Computed values

| Formula | Space group | Case | Functional | Remark | Isotropic ¹⁷O hyperfine coupling a [MHz] | Axial ¹⁷O hyperfine coupling b (A∥ = a + 2b) [MHz] |
|---|---|---|---|---|---|---|
| HfO2 | Pca21 | Al on Hf's site next to Y on Hf's site, charge -1, spin 1/2, about C1 symmetry, nucleus: O with 1 Al at 1.99 Å, 2 Hf at 2.06 to 2.19 Å and 1 O at 2.28 Å, 2.28 Å from the atom with the most spin | r2SCAN on HSE06 geometries | this charge is never the stable one; the electron may be partly the host's own; in a test radical the isotropic part was over 25% off the all-electron value | -63.1 | -46.1 |